Task: estimate the DFT-r2SCAN result for Sb2Al2PAs3 in R3m.
Answer: enthalpy of formation -0.10 eV per atom

Task: estimate the TPSS result for CsLiTe in P4/nmm.
Answer: enthalpy of formation -1.14 eV per atom

Q: What does DFT-r2SCAN give for orthorhombic NbTa2ZrB4 in Pmm2?
A: The enthalpy of formation is -0.83 eV per atom.

Q: What does TPSS give for tetragonal NiPt2Mo in P4/mmm (remark: doubtful: it includes the strain energy of another functional's geometry)?
A: The enthalpy of formation is -0.23 eV per atom.

Task: estimate the DFT-r2SCAN result for PdPt2Bi2 in R-3m.
Answer: enthalpy of formation -0.24 eV per atom

Task: estimate the DFT-HSE06 result for tetragonal Ti4Si3Pd in P4/mmm.
Answer: enthalpy of formation -0.64 eV per atom

Q: What does DFT-r2SCAN give for tetragonal AgMoTiHf in P4mm?
A: The enthalpy of formation is -0.09 eV per atom.

Task: estimate the vdW-DF-cx result for ReO3-type HfCaF6.
Answer: enthalpy of formation -3.97 eV per atom

Q: What does DFT (LDA) give for Nb2CoIr3 in R-3m (remark: doubtful: it includes the strain energy of another functional's geometry)?
A: The enthalpy of formation is -0.29 eV per atom.

Task: estimate the PBEsol+D3(BJ) result for CaCdSe2 in R-3m.
Answer: enthalpy of formation -1.25 eV per atom

Task: estimate the OFR2 result for Au2CdSnTe4 in I-42m.
Answer: enthalpy of formation -0.16 eV per atom

Q: What does RPA@r²SCAN give for cubic AlCuAgSc in F-43m?
A: The enthalpy of formation is -0.33 eV per atom.

Q: What does DFT-r2SCAN give for Al4PN2Sb in P-4m2?
A: The enthalpy of formation is -0.62 eV per atom.

In the lab, MgSeO4 (phase not stated) shows a formation enthalpy of -968.51 kJ/mol (298 K).
Q: What does r²SCAN+rVV10 give for MgSeO4 in Pmn21 (remark: doubtful: it includes the strain energy of another functional's geometry)?
A: The enthalpy of formation is -1.61 eV per atom.

Q: What does PBEsol+D3 give for tetragonal In2CdGeN4 in I-42m?
A: The enthalpy of formation is -0.23 eV per atom.

Q: What does DFT-HSE06 give for tetragonal InAg2Ti in P4mm?
A: The enthalpy of formation is -0.02 eV per atom.

Task: estimate the r²SCAN+D3(BJ) result for monoclinic PtHf2S4Te2 in Cm.
Answer: enthalpy of formation -1.12 eV per atom

Task: estimate the r²SCAN+SOC result for orthorhombic InAg2Ba2 in Immm.
Answer: enthalpy of formation -0.38 eV per atom

Q: What does r²SCAN+D3(BJ) give for orthorhombic HfSr2Se4 in Pbam (remark: doubtful: it includes the strain energy of another functional's geometry)?
A: The enthalpy of formation is -2.00 eV per atom.

Task: estimate the DFT (LDA) result for rhombohedral Cu4CaAs2 in R-3m.
Answer: enthalpy of formation -0.38 eV per atom

Task: estimate the SG4 result for orthorhombic Bi2La3S in Immm.
Answer: enthalpy of formation -1.36 eV per atom

Task: estimate the PBEsol+D3 result for Ag2ZnSiS4 in Pmn21.
Answer: enthalpy of formation -0.64 eV per atom

Q: What does DFT-r2SCAN give for orthorhombic TaZrSi in Fmmm?
A: The enthalpy of formation is -0.71 eV per atom.

Q: What does DFT-PBEsol give for orthorhombic Ti2SnCaO6 in Amm2?
A: The enthalpy of formation is -2.84 eV per atom.

Task: estimate the DFT-r2SCAN result for tetragonal Zn3Pd2Sc in P4mm.
Answer: enthalpy of formation -0.53 eV per atom

Q: What does SCAN give for NaAgO2 in C2/m?
A: The enthalpy of formation is -0.88 eV per atom.

Task: estimate the DFT-HSE06 result for orthorhombic Mg2BaS3 in Immm.
Answer: enthalpy of formation -1.79 eV per atom

Task: estimate the DFT (LDA) result for orthorhombic TiCaN2 in Pmmn.
Answer: enthalpy of formation -2.01 eV per atom

Task: estimate the DFT-r2SCAN result for orthorhombic NiPtCoMn in Pmmm.
Answer: enthalpy of formation -0.30 eV per atom

Task: estimate the mBEEF result for tetragonal PtIr2Ti3 in P4/mmm.
Answer: enthalpy of formation -0.97 eV per atom

Q: What does SOGGA give for Sc5Rh in C2/m?
A: The enthalpy of formation is -0.29 eV per atom.

Q: What does DFT (LDA) give for tetragonal CdMgK2As2 in P-4m2 (remark: doubtful: it includes the strain energy of another functional's geometry)?
A: The enthalpy of formation is -0.58 eV per atom.